Simulation summary

As measured, bulk GeO2 (hexagonal, quartz type, P3121) has a band gap of 6.6 eV. revTPSS predicts that the (0001) facet of α-quartz germania (P3_121) (slab thickness = 5.7 Å) has a calculated energy gap of 2.4 eV. PBE+D3 predicts that the (11-20) facet of ordered Ga0.2Al0.8P0.4Sb0.6 (R3m) (slab thickness = 8.3 Å) has a calculated energy gap of 0.8 eV. r2SCAN+SOC gives the (10-10) facet of HfN3Ti2 (P-3m1) (slab thickness = 5.3 Å) a calculated energy gap of 0.0 eV. In the lab, bulk NOTa (P21/c) shows a band gap of 2.29 eV. PBE0@PBE predicts that the (001) facet of β-NOTa (slab thickness = 5.1 Å) has a calculated energy gap of 4.0 eV.